DFT results

crystal & system & theory & remark & result \\
\hline
2L HfS2 with antiparallel AbC-AcB stacking order & under a vertical pressure of 8 GPa, sites lettered from the bottom, anions in capitals & r2SCAN+rVV10 & not checked against measurements & interlayer spacing between the facing atomic planes 2.544 Å; electrostatic potential step (vacuum above minus below) -1.9 mV; interlayer shear mode of rigid layers 28.3 cm-1; interlayer breathing mode of rigid layers 65.0 cm-1; mean electrostatic potential at the upper layer's atoms minus the lower's -12.2 mV; electron transfer from the lower layer to the upper 0.08 ×10¹² cm⁻² \\
parallel-stacked bilayer BN (Ab Bc registry) & at -2% biaxial strain, sites lettered from the bottom, anions in capitals & rev-vdW-DF2 & not checked against measurements; sensitive to the choice of valence shells & interlayer spacing between the facing atomic planes 3.280 Å \\
rhombohedral-stacked WS2 bilayer in the AbA BcB configuration & under a vertical pressure of 1 GPa, sites lettered from the bottom, anions in capitals & r2SCAN+rVV10 & not checked against measurements & interlayer spacing between the facing atomic planes 3.018 Å; electrostatic potential step (vacuum above minus below) -68.5 mV; interlayer shear mode of rigid layers 19.4 cm-1; interlayer breathing mode of rigid layers 34.4 cm-1; splitting of the top two valence bands at K 77 meV; mean electrostatic potential at the upper layer's atoms minus the lower's -67.5 mV \\
bilayer of α-In2Se3-type Ga2Se3 (fourfold side down) on α-In2Se3-type Ga2Se3 (fourfold side up) in AcBbA BaAcB stacking & sites lettered from the bottom, anions in capitals & DFT-LDA & not checked against measurements & interlayer spacing between the facing atomic planes 3.144 Å; interlayer shear mode of rigid layers 11.9 cm-1; interlayer breathing mode of rigid layers 23.1 cm-1 \\
H-WSTe/MoSe2 heterobilayer with AbA BaB stacking (top layer S-W-Te from the bottom up) & sites lettered from the bottom, anions in capitals, strained to a common lattice & rev-vdW-DF2 & not checked against measurements; sensitive to the choice of valence shells & interlayer spacing between the facing atomic planes 3.100 Å \\
2L SnSe2 with antiparallel AbC-AcB stacking order & under a vertical pressure of 4 GPa, sites lettered from the bottom, anions in capitals & r2SCAN+rVV10 & not checked against measurements & interlayer spacing between the facing atomic planes 2.630 Å; electrostatic potential step (vacuum above minus below) 50.3 mV; interlayer shear mode of rigid layers 27.9 cm-1; interlayer breathing mode of rigid layers 45.4 cm-1; mean electrostatic potential at the upper layer's atoms minus the lower's 52.9 mV; electron transfer from the lower layer to the upper -1.70 ×10¹² cm⁻² \\
2L SnS2 with antiparallel AbC-AcB stacking order & under a vertical pressure of 4 GPa, sites lettered from the bottom, anions in capitals & r2SCAN+rVV10 & not checked against measurements & interlayer spacing between the facing atomic planes 2.627 Å; electrostatic potential step (vacuum above minus below) 41.4 mV; interlayer shear mode of rigid layers 32.7 cm-1; interlayer breathing mode of rigid layers 55.4 cm-1; mean electrostatic potential at the upper layer's atoms minus the lower's 40.8 mV; electron transfer from the lower layer to the upper -1.45 ×10¹² cm⁻² \\
a bilayer of α-In2Se3-type Ga2S3 (fourfold side up) on α-In2Se3-type Ga2S3 (fourfold side down) in AbBcA BaCcB stacking & sites lettered from the bottom, anions in capitals & optB86b-vdW & not checked against measurements; sensitive to the choice of valence shells & interlayer spacing between the facing atomic planes 3.072 Å \\
2L ZrSe2 with antiparallel AbC-AcB stacking order & at +4% biaxial strain, sites lettered from the bottom, anions in capitals & r2SCAN+rVV10 & not checked against measurements & interlayer spacing between the facing atomic planes 3.158 Å; electrostatic potential step (vacuum above minus below) 28.8 mV; interlayer shear mode of rigid layers 13.6 cm-1; interlayer breathing mode of rigid layers 30.5 cm-1; mean electrostatic potential at the upper layer's atoms minus the lower's 22.5 mV; electron transfer from the lower layer to the upper -0.71 ×10¹² cm⁻² \\
an antiparallel bilayer of CdI2-type ZnCl2 on H-MoTe2 in AbA BaC stacking & sites lettered from the bottom, anions in capitals, strained to a common lattice & r2SCAN+rVV10 & not checked against measurements & interlayer spacing between the facing atomic planes 3.429 Å; electrostatic potential step (vacuum above minus below) 127.6 mV; interlayer shear mode of rigid layers 15.3 cm-1; interlayer breathing mode of rigid layers 30.2 cm-1; electron transfer from the lower layer to the upper -2.73 ×10¹² cm⁻² \\
2 QL α-In2Se3 film (AcBbA BcCaB from bottom to top, four-coordinate sides face to face) & at -4% biaxial strain, sites lettered from the bottom, anions in capitals & DFT-LDA & not checked against measurements; a layer's own planes slip at some shifts, so it may keep its form only by symmetry & interlayer spacing between the facing atomic planes 2.967 Å; electrostatic potential step (vacuum above minus below) -19.6 mV; interlayer shear mode of rigid layers 11.5 cm-1; interlayer breathing mode of rigid layers 21.6 cm-1; mean electrostatic potential at the upper layer's atoms minus the lower's -21.7 mV \\
parallel-stacked WS2-on-MoS2 heterobilayer in the AbA BcB configuration & sites lettered from the bottom, anions in capitals, strained to a common lattice & r2SCAN+rVV10 & not checked against measurements & interlayer spacing between the facing atomic planes 3.126 Å; electrostatic potential step (vacuum above minus below) -22.3 mV; interlayer shear mode of rigid layers 18.8 cm-1; interlayer breathing mode of rigid layers 32.5 cm-1; electron transfer from the lower layer to the upper 0.72 ×10¹² cm⁻² \\